First-principles data

hybrid DFT (HSE06) run on substitutional hydrogen on an oxygen site, H_O, in amorphous indium gallium tin oxide (In:Ga:Sn = 1:1:1), EF = E_CBM, μ referenced to ½O2 and ½H2 (remark: a learned potential made the glass; not checked against measurements) finished: standard deviation over sites of the formation energy (charge +1) = 0.22 eV
hybrid DFT (HSE06) run on nitrogen substituting for oxygen in amorphous indium zinc oxide with In:Zn = 1:2, EF = E_CBM, μ referenced to ½N2 and ½O2 (remark: a learned potential made the glass; not checked against measurements, and a related check on crystals missed) finished: standard deviation over sites of the formation energy (charge +1) = 0.43 eV
hybrid DFT (HSE06) run on interstitial O in amorphous In2O3, Fermi level at the conduction band minimum, against ½O2 (remark: a learned potential made the glass; not checked against measurements, and a related check on crystals missed) finished: standard deviation over sites of the formation energy (charge -2) = 0.32 eV
HISS run on substitutional hydrogen on an oxygen site, H_O, in amorphous indium tungsten zinc oxide (In:W:Zn = 3:1:2), EF = E_CBM, μ referenced to ½O2 and ½H2 (remark: a learned potential made the glass; not checked against measurements; single trapped electrons weren't searched, and may be lower in hybrids; at some sites another trap is over 1 eV lower) finished: standard deviation over sites of the formation energy (charge -1) = 0.78 eV